[harmonic transition-state theory on RPBE//rev-vdW-DF2] MoOCl4(a) → MoCl4(a) + O(a) on the Mo(110) facet (remark: the saddle has no imaginary mode on a rigid slab; it probably has a faster way to split; further bonds break past the saddle): base-10 logarithm of the forward reaction rate constant in s⁻¹ at 200 °C = 11.1, base-10 logarithm of the forward reaction rate constant in s⁻¹ at 300 °C = 11.3, base-10 logarithm of the forward reaction rate constant in s⁻¹ at 400 °C = 11.5, 300 °C reverse rate constant per site at unit coverages, log10(k/s⁻¹) = 1.7, log10 of the reactive uptake coefficient per gas-surface collision at T = 300 °C = 0.0
[PBE0-D3(BJ)//ωB97X-D3(BJ)] gas-phase dissociative ionization e⁻ + IrMeF2 → IrF2⁺ + CH3 + 2 e⁻ (remark: not checked against measurements): 0 K thermochemical limit for the reaction = 12.96 eV
[PW6B95-D3(BJ)//ωB97X-D3(BJ)] the gas-phase ligand exchange In(CH3)3 + BCl3 → In(CH3)2Cl + BCl2CH3 (remark: not checked against measurements): ΔH‡(298 K) relative to separated reactants on the singlet surface = 16.5 kJ mol⁻¹
[optB88-vdW//rev-vdW-DF2] reaction Rh(CH2CHCH2)3(g) + 3/2 CH3OH(g) → Rh(s) + 3/2 HCHO(g) + 9/2 C2H2(g) + 9/2 H2(g) (remark: this method missed its lab check, putting depositions too far uphill): ZPE-uncorrected reaction energy (electronic energies only) = 11.24 eV, reaction free energy at 200 °C with each gas at 1 bar = 4.40 eV, reaction free energy at 300 °C with each gas at 1 bar = 3.26 eV, reaction free energy at 400 °C with each gas at 1 bar = 2.10 eV
[DFT (r2SCAN)] wurtzite GaN [P63mc], Ge on Ga's site next to interstitial H, net spin 1 μB at charge +1 and 0 μB at charge 0, in a metastable form at charge +1 (remark: one charge is never the lowest (negative U); the pair isn't bound at some charges; this method missed its lab check): donor level (1+/0) above Ev = 0.76 eV, donor level (1+/0) below Ec = 1.61 eV
[ωB97M-V//r2SCAN+rVV10] bare In0.5Ga0.5As(110), etch step *AsH2 + *AsH → *As + AsH3(g) (AsH3 forming from AsH2 and a neighbouring AsH; once the site has reacted with 3 HF), 1.46 nm² cell (remark: not checked against measurements; a higher saddle may lie on the way; the alloy is an ordered stand-in; the initial surface may have a lower form; the saddle covers only a later part of the step): forward activation energy = 1.13 eV
[transition-state theory on optB88-vdW//r2SCAN+rVV10] bare W(110), bis(ethylbenzene)molybdenum adsorbed on a full inhibitor layer of trimethoxy(propyl)silane (bound by Si(nPr)(OMe)3 → SiC5H13O2* + CH2O* + ½ H2; 2.0 per nm²), 1.48 nm² cell, gas at 10 Pa (remark: not checked against measurements; the reference layer relaxed to a lower form; with estimated vibrations): log10 of the equilibrium fractional coverage by the intact molecule at 250 °C, ignoring reactions = -5.0
[r2SCAN + a Boltzmann size-effect model] fcc calcium metal [No. 225], orientation-averaged, single crystal, diffuse surface scattering (p = 0) (remark: not checked against measurements): 295 K resistivity of a square nanowire, 5 nm × 5 nm cross-section = 30.5 μΩ-cm, 295 K resistivity of a square nanowire, 10 nm × 10 nm cross-section = 18.4 μΩ-cm, 295 K resistivity of a square nanowire, 20 nm × 20 nm cross-section = 12.2 μΩ-cm, 295 K resistivity of a square nanowire, 50 nm × 50 nm cross-section = 8.36 μΩ-cm
[r2SCAN+rVV10] NH3 adsorbed on Cu(100), with half a layer of Cl in fourfold hollows (c(2×2)), coverage 0.99 per nm², intact (remark: not checked against measurements): adsorption energy, negative when adsorption is favourable = -0.17 eV
[transition-state theory on optB88-vdW//r2SCAN+rVV10] amorphous SiO2 with 4.1×10¹⁴ OH/cm², reaction O-[C3H9Si]* + MoO2Cl2 → O-MoOCl2(O[C3H9Si])* at a full inhibitor layer of hexamethyldisilazane (bound by SiMe3(NHSiMe3) + H* → SiC3H9* + SiC3H11N; 2.8 per nm²), 1.45 nm² periodic slab, gas held at 10 Pa (remark: not checked against measurements; one patch of a glass that a learned potential made; the slab has a lower form; with estimated vibrations): log10[k(400 °C)/s⁻¹] for the adsorbed precursor state reacting = 0.8
[ωB97M-V//ωB97X-D3(BJ)] the gas-phase dissociation MoO2MeCl⁺ (rearranged) → MoO2Me⁺ + Cl (remark: not checked against measurements): dissociation energy at 0 K = 3.82 eV
[r2SCAN-D4//PBE0-D3(BJ)] the gas-phase reaction Ru(CH2CHCH2)2(cod) → Ru(cod) + CH2CHCH2CH2CHCH2, cod: 1,5-cyclooctadiene (remark: not checked against measurements): molar enthalpy of reaction at 298 K = 291.0 kJ mol⁻¹
[binary-encounter-Bethe (BEB) theory on Hartree-Fock orbitals with an ωB97M-V threshold] gaseous IrOI2, name: diiodooxoiridium (remark: not checked against measurements; Hartree-Fock's electronic state may differ from DFT's): maximum total electron ionization cross section σ_max = 15.2 Å², peak position of the electron-impact ionization cross section = 66 eV
[HSE06 ΔSCF] HfO2/SiO2 dielectric stack on the (001) surface of Si0.5Ge0.5 constrained in plane to the Si lattice constant, Si atom (bonded to 2 O at 1.63 Å, 1 Ge at 2.34 Å and 1 Si at 2.34 Å; 0.6 Å into the Si0.5Ge0.5 from the Si0.5Ge0.5/SiO2 interface at the channel's upper face) in a stack (remark: atoms' shifts narrowly missed their lab check; one small model of the interface; the alloy is an ordered stand-in; the frozen core made Si's shifts 12% too large in test molecules): Si 2p BE shift (reference: mean peak position inside the Si0.5Ge0.5) = 1.52 eV
[optB88-vdW//rev-vdW-DF2] O adlayer on PtSi(011) with Si termination, indexed with b < a < c, simulation cell of 1.58 nm² in the surface plane (remark: not checked against measurements; the surface itself rearranges): adlayer formation energy per adsorbate at 5.1/nm², with gas-phase O2 as the reference state = -3.12 eV
[r2SCAN-D4/SMD//B3LYP-D4] aqueous cleavage of the Si-H bond of SiH-H on an edge of a ten-atom cage cut from silicon and capped with H, as on a (100) face (a cluster model of silicon) by OH⁻, 1 M etchant, 3 more waters treated explicitly, associative channel (remark: this method missed its lab check): overall free-energy barrier ΔG‡ (25 °C, largest climb from the reactants or any earlier minimum) = 63.5 kJ mol⁻¹, base-10 logarithm of the per-bond Eyring rate in s⁻¹ at 25 °C and an etchant concentration of 1 mol L⁻¹ = 1.7
[DFT (r2SCAN)] diamond-cubic germanium [No. 227], F–C complex (F_i–C_Ge), at the measured lattice, charge +1, atom: F with 2 Ge at 1.88 to 1.94 Å, part of the defect: net Bader charge on F in the ground state = -0.76 e
[RPBE on r2SCAN geometries] hexagonal titanium diboride [No. 191], γ-line for a rigid shift of 1/3[11-20] on the (0001) plane, d = 1.61 Å between the atomic planes on either side of the cut (remark: not checked against measurements): unstable stacking fault energy γ_usf with in-plane relaxation also allowed = 3052 mJ/m²
[hybrid DFT (HSE06)] m-hafnium dioxide, Hf-site W (WHf), N↑ − N↓ equivalent to 2 μB at q = 0 and 3 μB at q = -1 (remark: such energies were too low in their lab check): vertical electron photoionization energy of the defect in charge state -1 = 2.20 eV
[DFT (r2SCAN)] O at the asymmetric 82° grain boundary (-1 3 -2)/(-1 0 1) in C54 TiSi2, lowest arrangement found, 4.97 solute atoms per nm², with a the shortest axis and c the longest (remark: the solute changed the boundary's structure; a lower structure may exist): nearest-neighbor O-Si distance (shortest) = 1.68 Å, average Bader partial charge on solute oxygen atoms = -1.52 e, mean Voronoi volume of the oxygen solutes = 12.3 Å3
[r2SCAN ΔSCF] 4H-SiC [P63mc], As on Si's site next to N on C's site, 4H polytype, charge 0, on the Si site with 4 C at 1.88 to 1.89 Å and the C site with 4 Si at 1.88 to 1.90 Å, atom: As with 3 C at 1.96 to 1.98 Å, part of the defect (remark: such values missed their lab check): As 3d core-level shift with respect to As_Si in the +1 charge state = -2.18 eV, initial-state component of the As 3d XPS chemical shift, referenced to arsenic substituting for silicon in the +1 charge state = -2.23 eV, final-state component of the As 3d CLS (vs. As_Si with q = +1) = 0.05 eV
[optB88-vdW//r2SCAN+rVV10] hydroxylated (-111) surface of monoclinic ZrO2, with 4.5 bridging OH groups per nm², reaction [C2H3O2]* + Ru(tmm)(CO)3 → [C2H3O2]Ru(tmm)(CO)2* + CO (Ru(tmm)(CO)3 = tricarbonyl(trimethylenemethane)ruthenium) at a full inhibitor layer of acetic acid (bound by AcOH + OH* → C2H3O2* + H2O; 4.5 per nm²), lateral cell area: 1.33 nm² (remark: not checked against measurements): transition-state energy relative to the separated reactants = 1.13 eV, energy barrier with respect to the adsorbed state = 2.02 eV, reaction energy to the adsorbed products, relative to the separated reactants = 0.77 eV, reaction energy from the separated reactants to the separated products = 1.24 eV
[r2SCAN+rVV10//rev-vdW-DF2] HI adsorbed on Al/Co-terminated CoAl(110) (remark: the same calculation in rev-vdW-DF2 missed its lab check on binding energies; the slab's lower magnetic state isn't used): G_ads (harmonic), 10 Pa, 200 °C = 0.31 eV, G_ads (harmonic), 10 Pa, 300 °C = 0.53 eV, G_ads (harmonic), 10 Pa, 400 °C = 0.74 eV
[DFT (r2SCAN)] Y-doped wurtzite Al0.75Sc0.25N with Y on 16.7% of cation sites, (0001)-oriented film at -2% biaxial strain, single Al28Sc12Y8N48 special quasirandom structure (remark: the same calculation in r2SCAN+rVV10 missed its lab check): ε∞,⊥ = 5.21, ε∞ parallel to c = 5.37
[ωB97M-V//ωB97X-D3(BJ)] dissociation of gaseous Mg(CF3)Cl⁻ into MgCl⁻ and CF3 (remark: not checked against measurements): dissociation energy at 0 K = 2.40 eV
[r2SCAN + T-matrix and Boltzmann transport] rutile stannic oxide, Sn-site Al (AlSn), -1 charge state, 1 × 10²⁰ defects per cm³, excluding scattering by free carriers, isotropic average (remark: this method missed its lab check on dopants that give free carriers; the defect's scattering is probably a little low): relative decrease in lattice thermal conductivity κL at 300 K = 18 %, increase in thermal resistivity at 300 K = 4.7 m K/kW
[r2SCAN + Boltzmann transport with a constant mean free path] orthorhombic Zn2La [No. 74], r2SCAN-relaxed structure, a < c < b (remark: this method missed its lab check; the bands' parts of the mean Hall coefficient nearly cancel, so unequal scattering could change even its sign): ordinary low-field Hall coefficient RH for B ∥ a at 295 K (negative for electrons) = 0.314 ×10⁻¹⁰ m³/C, ordinary Hall effect (OHE) coefficient in a weak b-axis magnetic field at 295 K (negative for electrons) = -2.19 ×10⁻¹⁰ m³/C, low-field ordinary Hall coeff. (295 K, B ∥ c, n-type negative) = 4.57 ×10⁻¹⁰ m³/C, direction-averaged initial slope dρ_H/dB of the ordinary Hall resistivity at 295 K (negative if electron-like) = 0.897 ×10⁻¹⁰ m³/C
[harmonic transition-state theory on rev-vdW-DF2] reaction Al(CH3CH(CH2)CH3)(CH2CHCH2)* → Al(CH3CH(CH2)CH3)* + CH2CHCH2* on Al/Rh-terminated RhAl(110) (remark: this method missed its lab check on barriers): base-10 logarithm of the forward reaction rate constant in s⁻¹ at 200 °C = 9.9, base-10 logarithm of the forward reaction rate constant in s⁻¹ at 300 °C = 10.3, base-10 logarithm of the forward reaction rate constant in s⁻¹ at 400 °C = 10.5, 300 °C reverse rate constant per site at unit coverages, log10(k/s⁻¹) = 6.9
[DFT (r2SCAN)] Ga-doped wurtzite Al0.83Sc0.17N with Ga on 50% of cation sites, unstressed, disorder represented by a single Ga24Al16Sc8N48 quasirandom cell: open-circuit longitudinal sound velocity along the c axis = 8.33 km s⁻¹
[r2SCAN + a Boltzmann size-effect model] Nb [Im-3m], (001) top surface, current along [100], single crystal with fully diffuse surfaces (remark: not checked against measurements; the phonons aren't converged): 295 K resistivity of a square nanowire, 5 nm × 5 nm cross-section = 28.6 μΩ-cm, 295 K resistivity of a square nanowire, 10 nm × 10 nm cross-section = 23.9 μΩ-cm, 295 K resistivity of a square nanowire, 20 nm × 20 nm cross-section = 21.6 μΩ-cm
[PBEsol ΔSCF on r2SCAN geometries] monoclinic HfO2(001) sandwiched between Ti3AlC(001) electrodes, Al atom (bonded to 8 Ti at 2.65 to 2.84 Å; in the electrode's outer plane) in a stack (remark: atoms' shifts narrowly missed their lab check; one small model of the interface; the stack's own moments are left out; the frozen core made Al's shifts 12% off in test molecules): XPS binding-energy shift of Al 2p referenced to the average line in the electrode's interior = -0.43 eV, initial-state contribution to the Al 2p core-level shift relative to the mean line inside the electrode = -0.30 eV, final-state (screening) contribution to the Al 2p binding-energy shift, referenced to the electrode-interior average = -0.13 eV
[RPBE on rescaled PBEsol geometries] nickel disilicide, (112) surface, CaF₂ structure, non-reconstructed, cut off-axis from (111), complete Si–Ni–Si sandwich atop each terrace, step-edge termination with the third lowest PBEsol energy midway between the Si-rich and Ni-rich limits, fewest neighbors on Ni (4), 1 fewer Si per edge repeat than bulk and terraces account for (remark: not checked against measurements): surface energy per unit area (chemical potentials midway between the pure elements' limits) = 1.15 J/m2